Calculated properties

[r2SCAN+rVV10] amorphous SiO2 with 4.1 OH per nm², reaction O-H* + O-ZnCl* → (O)2Zn* + HCl (later ligand exchange; following O-H* + ZnCl2 → O-ZnCl* + HCl; the grafted Zn is bonded to one O and one OH of the surface), 1.45 nm² cell (remark: may be largely strain; one patch of a glass that a learned potential made): length of the new Zn-O bond in the product = 1.86 Å